Computed values

Q: What does r²SCAN give for YAgZn10 in Pmmm?
A: The absorption of a small sphere in water (400 to 700 nm) is 11 μm²/μm³ and the absorption of a small sphere in water (700 to 1350 nm) is 4.8 μm²/μm³.

Task: estimate the r²SCAN result for ScTi3Pd12 in P4/mmm.
Answer: absorption of a small sphere in water (400 to 700 nm) 8.1 μm²/μm³ and absorption of a small sphere in water (700 to 1350 nm) 1.7 μm²/μm³